DFT results

Crystal	Space group	Case	Functional	Remark	Result
H/Si(001)-(2×1), H-covered everywhere but the reaction site	-	reaction SiHCl* → Si* + HCl(g) (elimination from an adsorbed fragment; the group's Cl leaves with one of its own H atoms) bridging neighbouring atoms of two dimers in one row (Si and Si), periodic surface cell, 2.36 nm²	rev-vdW-DF2//r2SCAN+rVV10	not checked against measurements; the reference surface relaxed to a lower form	barrier height 2.28 eV; reverse barrier from the adsorbed products 0.41 eV
an isolated pair of neutral O and Mg atoms	-	lowest electronic state found	scalar-relativistic r2SCAN	-	highest occupied orbital eigenvalue εH at 0.3 Å -7.71 eV; highest occupied orbital eigenvalue εH at 0.35 Å -6.81 eV; highest occupied orbital eigenvalue εH at 0.4 Å -5.72 eV; highest occupied orbital eigenvalue εH at 0.45 Å -5.10 eV; highest occupied orbital eigenvalue εH at 0.5 Å -4.78 eV; highest occupied orbital eigenvalue εH at 0.6 Å -4.53 eV
antipolar o-Hf0.5Zr0.5O2 (Pbca) with 6.25% anion-site N doping compensated by V_O on 3.12% of O sites	-	fully relaxed Hf16Zr16O58N4 supercell, one special quasi-random structure	GGA-PBEsol	not checked against measurements	shortest pseudocubic lattice parameter 5.021 Å; intermediate axis length of the pseudocubic unit cell 5.091 Å; long-axis lattice parameter of the pseudocubic cell 5.200 Å
4H-SiC	P63mc	interstitial F next to interstitial O, 4H polytype, charge 0, spin 1/2, about Cs symmetry, nucleus: Si with 4 C at 1.85 to 1.89 Å, 1.85 Å from the atom with the most spin, mean of 2 alike	DD-PBE0 on HSE06 geometries	this charge is never the stable one; the isotropic part lacks core polarization	²⁹Si Fermi contact term 8.22 MHz; anisotropic ²⁹Si hyperfine constant b (A∥ = a + 2b) -1.04 MHz
theta-Al2O3	-	H_i-H_i pair, lowest-energy configuration for each charge state	HSE06	the pair may not be bound; not checked against measurements	ΔEf (q = -2, EF = E_VBM) at a hydrostatic volume change ΔV/V0 = -1.5% 208 meV; ΔEf (q = -2, EF = E_VBM) at a hydrostatic volume change ΔV/V0 = +1.5% -201 meV; change in defect formation energy at -2% biaxial strain in the (001) plane for charge state -2, with the Fermi level at the VBM 244 meV; change in defect formation energy at +2% biaxial strain in the (001) plane for charge state -2, with the Fermi level at the VBM -191 meV; ΔE^f (q = -2, EF = Ev, σ ∥ [100], ε = -1%) 72 meV; ΔE^f (q = -2, EF = Ev, σ ∥ [100], ε = +1%) -63 meV
gaseous FeRu2(CO)12	-	from the crystal with space group Aea2, 4 formula units per primitive cell	rev-vdW-DF2	-	electric dipole moment 1.69 D; mean Fe-C bond length 1.786 Å; mean Ru-C bond length 1.932 Å; mean Fe-Ru bond length 2.770 Å; mean Ru-Ru bond length 2.835 Å
a-In–Ga–Zn–O with cation ratio In:Ga:Zn = 2:2:1	-	O atom (neighbours In at 2.09 Å (which has 5 O), In at 2.11 Å (5 O), Ga at 2.14 Å (5 O), In at 2.19 Å (6 O); 3.52 Å from the defect) at interstitial H (charge -1; as H on metal; nearest metals In at 1.9 Å, In at 2.0 Å, Zn at 2.5 Å, Ga at 2.7 Å and Zn at 3.1 Å)	r²SCAN	not checked against measurements; a learned potential made the glass; usually not the lowest form at this charge; includes a lasting rearrangement of the glass; without the cell's charged background, about 0.2 eV higher per unit of positive charge; with the core hole its sign may differ	initial-state contribution to the O 1s binding energy shift from the average over O atoms in the defect-free film 0.19 eV; initial-state contribution to the O 1s binding energy shift, referenced to the same atom with no defect present 0.56 eV
substrate-free Hf0.5Zr0.5O2 film 8 cation layers thick, cut parallel to the (001) plane of the tetragonal P42/nmc crystal	-	3.6 x 3.6 x 5.2 Å reference cell for hkl, interleaved Hf and Zr planes, uncovered surfaces	r2SCAN+rVV10	not checked against measurements	surface energy (mean of both faces) 1.71 J m-2; relative energy ΔE referenced to monoclinic P21/c bulk 435.5 meV per cation; energy of the parent bulk crystal relative to the bulk monoclinic (P21/c) phase 94.5 meV per cation; magnitude of the vacuum-level step across the film 0.00 eV